[RPA@r2SCAN] tetragonal NbV3Ir4 in I4/mmm (remark: doubtful: the cell and its end members may not have kept one structure): alloy formation enthalpy from the P4/mmm parent compounds NbIr and VIr = 0.217 meV per atom